DFT results

Compound; Symmetry; Functional; Remark; Polycrystalline shear wave velocity [km s⁻¹]; Debye temperature ΘD from the average sound velocity [K]
tetragonal Pu2Pt2Ge; P4/mbm, tetragonal; DFT-PBEsol; not the ground state; 1.460; 179.4
CoPtCu6; P-6m2; DFT-r2SCAN; -; 2.168; 317.1
Ba4SSe3; Cmmm; DFT-r2SCAN; -; 2.230; 223.8
InAl2Sb3; Imm2; DFT-PBEsol; -; 2.332; 246.3
rhombohedral Y2TeS; R3m, rhombohedral; DFT-HSE06; -; 2.987; 338.8
tetragonal SrNbNO2; I4/mcm, tetragonal; DFT-PBEsol; -; 4.467; 630.7
monoclinic Ca2BiNbO6; C2/m, monoclinic; DFT-PBEsol; -; 3.087; 429.8
orthorhombic Cu2CdSiTe4; Ama2, orthorhombic; PET-OMat-S+D3(BJ) (machine-learned potential); -; 1.825; 202.2
tetragonal BaYMn4P4; P4/mmm, tetragonal; DFT (LDA); doubtful; 3.311; 440.2
tetragonal ZrAuIn; P-42m, tetragonal; PET-OMAD-S (machine-learned potential); -; 1.706; 202.1
orthorhombic LiSb3O4Cl2; Amm2, orthorhombic; DFT-PBEsol; -; 2.278; 299.4
tetragonal Hf8FeCoZn2; I4/mmm, tetragonal; DFT-PBEsol; -; 2.154; 273.4